| crystal | symmetry | theory | result |
|---|---|---|---|
| C17H14O5S | P-1, triclinic | HSE06 | computed direct band gap 3.83 eV; computed SOC-corrected band gap 3.71 eV |
| Na2TlYF8 | Pmmm | HSE06 | computed direct band gap 5.10 eV; computed SOC-corrected band gap 5.00 eV; computed E_g^dir (with SOC) 5.08 eV |